formula & case & functional & remark & ICOHP_avg,before of retained Ti–O back bonds for surface Ti that ends up bonded to 1 added F [eV] & back-bond strength as mean ICOHP after modification, intact Ti–O bonds of surface Ti bonded to 1 added F [eV] \\
\hline
SrTiO3(001) (tetragonal, SrO-terminated), starting from the bare surface, with 7.4 O per square nanometre exchanged for 2 F apiece & cell area 1.21 nm² & r2SCAN+rVV10 & a rebuilt layer, which a real surface needn't reach; from a provisional projection & -4.44 & -4.73 \\